compound & space group & case & method & remark & result \\
\hline
ordered W0.5Mo0.5B2 & P-6m2, #187 & vanadium on the W site, with 25% vanadium & r2SCAN meta-GGA & - & density of states within about 0.4 eV of the Fermi level 0.297 states/eV per atom \\
ordered YTa0.5Nb0.5O4 & C2, #5 & Ba on the Y site (Ba_Y) (site 2 of 2), on 1 of 4 sublattice sites & DFT (PBE) & - & lattice constant a 7.442 Å; lattice constant b 11.26 Å; lattice constant c 5.297 Å; mean distance from the doped site to its 8 nearest neighbours 2.656 Å; change in volume per atom 7.429 % \\
lanthanum cobalt germanide LaCo2Ge2 & I4/mmm, #139 & (100) face, slab thickness = 4.0 Å & DFT (PBEsol) & - & surface energy 1.55 J/m2 \\
GeSb2Se2Te2 & R3m, #160 & - & rev-vdW-DF2 & doubtful: the gap is so narrow that the bands may be crossed or inverted & calculated band gap 0.08 eV \\